DFT results

Crystal, Case, Theory, Remark, Binding energy (positive if bound) relative to interstitial H 5.1 Å into the amorphous SiO2 (Fermi level at mid-gap of monolayer MoS2) [eV]
V_O–H complex near the a-SiO2/1L-MoS2 interface, 1.8 Å into the amorphous SiO2 from interface 1, r2SCAN+rVV10, one site in one model; not checked against measurements, 1.34